Calculated properties

| Formula | Case | Functional | Remark | r(Si_attacked–O_leaving) [Å] | Si–N_mol distance at the attacked Si [Å] | N(molecule)–H(transferred) distance [Å] | Distance between the leaving O and the transferred H [Å] |
|---|---|---|---|---|---|---|---|
| porous organosilicate glass (SiCOH) with two methyl groups to three Si (modelled as Si27C18O45H54) | reaction Si-O + NH3 → Si-NH2 + H-O of one molecule with one Si-O bond, at one 1.62 Å bond picked as typical, with the attacked Si bonded to 3 O and 1 C, and the leaving O to 2 Si at an angle of 141° to the bond, with the molecule beside it, before it reacts | r²SCAN+rVV10 | the glass is a bond-switching model | 1.63 | 4.06 | 1.02 | 2.55 |